Ge3Si3N8 in R3, Se substituting for N (next to 3 Si), 1 in 16 by AM05 → calculated widest gap in the density of states around EF 1.518 eV, calculated energy gap between occupied and unoccupied states 0.000 eV
wurtzite AsGa in P63mc, hexagonal, (10-10) slab, 10.6 Å film by PBE+D3 → ionization potential 4.9 eV; vs experiment: AsGa (F-43m): ionisation energy = 5.5 eV (photoemission threshold)
Si3Sn in R-3m, rhombohedral, In_{Sn}, 1 in 8 by r2SCAN+SOC (remark: doubtful: it includes the strain energy of another functional's geometry) → substitution energy 0.3 eV
CdCl2-type Cl2Mg, two-dimensional (2D) nanosheet, 2 layers by DFT (LDA) → electron affinity (EA) 2.7 eV
Cl2Se16Sn9 in C2/m, monoclinic, middle pair by PBE+D3(BJ) (remark: doubtful: it relaxed to a cell whose proportions differ from the given one's by over 8%) → calculated energy gap between occupied and unoccupied states 0.000 eV
BaBrCl in P4/nmm, tetragonal, Cu_{i}^{0}, 24-atom cell by DFT (LDA) (remark: doubtful) → total magnetic moment per cell 0.000 Bohr magnetons, maximum site-projected spin moment 0.000 Bohr magnetons
periclase (MgO), (001) slab, 4.2 Å film by DFT-r2SCAN → calculated smallest direct gap 4.011 eV; vs experiment: bulk MgO (Fm-3m): band gap = 7.7 eV (approximate)
2H-CSi by DFT-PBEsol → a-axis lattice constant 3.078 Å, c-axis lattice parameter 5.051 Å, density 3.214 g/cm3, average nearest-neighbor distance 1.884 Å, smallest separation between two non-hydrogen atoms 1.884 Å; vs experiment: a = 3.08, c = 5.05 Å (2H (wurtzite)), density = 3.2 g/cm³ (2H wurtzite, single crystal, X-ray density, X-ray diffraction)